Simulation summary

SrO [P63/mmc], (10-11) surface, 6.0 Å film
functional: N12-SX
electron affinity (EA): 2.12 eV
observed: SrO (Fm-3m): electron affinity = 1 eV

SbAlTe3 [P2_1/m, #11], (0 1 0) face, 4.0 Å film
functional: EV93
electron affinity (EA): 3.29 eV

BaYIn2 [P4/mmm], neutral Y-on-In antisite, 32-atom cell
functional: r²SCAN
mean outward relaxation of the nearest neighbours around the defect: 0.006 Å
maximum displacement of a host atom from its unrelaxed position: 0.274 Å

La3Pd, thin (100)-oriented layer, about 7 Å thick, with Ce for the outermost La
functional: GGA-PBEsol
mean nearest-neighbour (NN) spacing: 2.849 Å
thickness d from the bottommost to the topmost atom: 6.132 Å
shortest interatomic distance between a substituted site and the remainder of the film: 2.746 Å

KAlSe2 [C2/c, #15]
functional: GGA-PBEsol
volume per atom: 29.3 A^3/atom

K3Ta2PbO9 [P-3m1, #164], point defect Ba_K (site 1 of 2), 1 in 6
functional: HSE06
substitution energy: -5.55 eV

Mg5Au4Ge [P4/mmm]
functional: GGA-PBEsol
remark: doubtful
N(E) within ~0.4 eV of E_F: 0.271 states/eV per atom

Sr3Mg4Y [P4/mmm, #123], point defect V_Y⁰, 32-atom cell, from the pure elements
functional: SCAN+rVV10
remark: doubtful: it includes the strain energy of another functional's geometry
formation energy: 1.55 eV

Ag2FeSnSe2S2 [Pc, #7]
functional: HSE06
remark: not the ground state
magnetic moment per atom: 0.50 μ_B/atom

ZnNi2Se4 [I4_1/amd, #141], point defect Ga_Zn, 1 in 4
functional: r²SCAN
N(E) within ~0.4 eV of E_F: 0.614 states/eV per atom

Ta2WMo2 [Fmm2, #42], (0 1 0) face, 4.6 Å film
functional: optB88-vdW
remark: doubtful: it includes the strain energy of another functional's geometry
specific surface energy: 2.85 J/m2

NbMo8 [I4/mmm], (110) surface, 20.0 Å film
functional: HSE06
N(E) within ~0.2 eV of E_F: 0.529 states/eV per atom